Computed values

wurtzite AlN [P63mc], Hf on Al's site next to Sc on Al's site, charge 0, spin 1/2, about C1 symmetry, nucleus: Al with 4 N at 1.88 to 1.89 Å, 5.32 Å from the atom with the most spin; DD-PBE0 on HSE06 geometries; ²⁷Al nuclear quadrupole coupling constant (NQCC) 1.80 MHz; Voronoi spin population of the atom 0.005 electrons
sapphire (alumina), C_{O}-Y_{Al} associate, charge +3, spin 1/2, about C1 symmetry, nucleus: Al with 5 O at 1.83 to 1.99 Å and 1 C at 2.19 Å, 2.19 Å from the atom with the most spin; hybrid DFT (HSE06); ²⁷Al nuclear quadrupole coupling constant (NQCC) 5.48 MHz; EFG asymmetry parameter η 0.12; Voronoi spin population of the atom 0.022 electrons; spin-up minus spin-down s occupation in the atom's PAW sphere 0.001 electrons; atomic p spin population ρp (PAW sphere) 0.007 electrons; d-projected spin magnetization within the atom's PAW sphere 0.007 electrons